## KBi₂ (I4₁/amd, tetragonal), under +3.6% of biaxial strain in the (001) plane
RPBE results
density of states within about 0.4 eV of the Fermi level: 0.464 states/eV per atom

## Pt₄S₂Se₃Te₃ (P3m1, trigonal)
r2SCAN+rVV10 results
remark: doubtful: it relaxed to a cell whose proportions differ from the given one's by over 8%
density of states within about 0.4 eV of the Fermi level: 0.273 states/eV per atom

## Ca₃La₃Pb₂ (R-3m, rhombohedral)
DFT-r2SCAN results
density of states within about 0.4 eV of the Fermi level: 0.757 states/eV per atom

## HfNbCN (R3m)
DFT-PBEsol results
density of states within about 0.4 eV of the Fermi level: 0.312 states/eV per atom

## ScRu (R-3m, rhombohedral), neutral Ru_Sc, under +2% of biaxial strain in the (111) plane, 32-atom cell
DFT-PBEsol results
density of states within about 0.4 eV of the Fermi level: 0.823 states/eV per atom

## PbCdTe₂ (R-3m, rhombohedral), Sb_Pb, 1 in 7
DFT-PBE results
density of states within about 0.4 eV of the Fermi level: 0.163 states/eV per atom

## L21 Co₂FeSi
DFT-PBE results
remark: doubtful
density of states within about 0.4 eV of the Fermi level: 0.731 states/eV per atom
spin polarisation near the Fermi level: -46.19 %

## TiTaAl₆ (P4/mmm, tetragonal)
DFT-r2SCAN results
density of states within about 0.4 eV of the Fermi level: 0.289 states/eV per atom

## Ga₄Al₄P₃N₅ (I-42m, tetragonal)
DFT-PBEsol results
remark: doubtful
density of states within about 0.4 eV of the Fermi level: 0.043 states/eV per atom

## LaIr₃B₂ (P6/mmm, hexagonal), Ba_La, 25% Ba
DFT-PBEsol results
density of states within about 0.4 eV of the Fermi level: 0.293 states/eV per atom

## Mo₂Ta₂S₇Se (P3m1, trigonal), Cl_S (site 7 of 7), 1 in 21
PBE+D3(BJ) results
remark: doubtful
density of states within about 0.4 eV of the Fermi level: 0.302 states/eV per atom

## Cu₃Ni (Pm-3m, cubic)
DFT-PBE results
density of states within about 0.4 eV of the Fermi level: 0.542 states/eV per atom

## Ni₃Sn (P6₃/mmc, hexagonal), Cd_Sn, 1 in 6
DFT-PBE results
remark: doubtful
density of states within about 0.4 eV of the Fermi level: 0.828 states/eV per atom

## Ta₂Si (I4/mcm, tetragonal)
r2SCAN+SOC results
density of states within about 0.4 eV of the Fermi level: 0.484 states/eV per atom

## Ge₇Si (R3, rhombohedral), In_Si, 1 in 4
DFT-PBE results
remark: doubtful: the average over energy may be far from the value at the Fermi level itself, and can even change the other way
density of states within about 0.4 eV of the Fermi level: 0.189 states/eV per atom

## HfTiTe₂Se₂, nanosheet
DFT-r2SCAN results
density of states within about 0.4 eV of the Fermi level: 0.256 states/eV per atom